{"formula": "fluorinated monoclinic ZrO2(-111), with 18.0 F per nm²", "case": "reaction Zr* + 4 F* + 2 HBr(g) → Zr vacancy + ZrF2Br2(g) + 2 HF(g) at a top Zr atom (originally bonded to 6 F; already out on the surface, 6.4 Å from its lattice site), in a rebuilt form of the surface, 1.33 nm² cell", "xc": "rev-vdW-DF2//r2SCAN+rVV10", "remark": "r2SCAN+rVV10 missed its lab check on which materials etch; the surface has many rebuilt forms, and lower ones may exist; the surface is metastable, as it has a lower form", "overall reaction energy per atom removed [eV]": 2.46}